1. Cl at the grain boundary of a Σ3 (110) twist bicrystal of bcc Mo, substituting for Mo, 1.19 solute atoms per nm²: r²SCAN + Landauer transport (remark: this method missed its lab check on pure metals' clean boundaries; may not be converged) ΔγGB (specific resistance change from the clean GB) 0.215 fΩ m², specific resistance 0.975 fΩ m², 1 − T̄ (T̄ = mean electron transmission probability) 53.0 %, areal Landauer conductance 0.5435 ×10¹⁵ S/m²
2. SiF-covered Ir(211), 1.09 nm² cell: rev-vdW-DF2 work function at an adsorbate density of 11.0 nm⁻² 6.32 eV, mean atoms-in-molecules (Bader) net charge per adsorbate at 11.0 per square nanometre 0.94 e
3. oxygen vacancy (V_O) in the vicinity of the SiO2/GaN(1-100) interface, 4.3 Å into the amorphous SiO2 from interface 2, at a site bonded to 2 Si: hybrid DFT (HSE06) (remark: one site in one model; a metastable level; this method missed its lab check; includes rebonding) configuration coordinate displacement ΔQ for the +1/0 transition 13.1 amu^½ Å
4. monoclinic Ga1 In1 O4 Zn1 (#10), W_Ga center, with its cations ordered, in its lowest form at each charge: DFT (r2SCAN) (remark: not checked against measurements) lowest principal elastic dipole moment at charge +3 and EF = Ev (positive sign: defect expands the lattice) 9.2 eV, intermediate principal value of the elastic dipole tensor (positive = expansive) for charge state +3, Fermi level at the VBM 14.0 eV, P1 in the +3 charge state for EF = Ev (elastic dipole principal values ordered P1 ≥ P2 ≥ P3, positive for dilatation of the crystal) 26.6 eV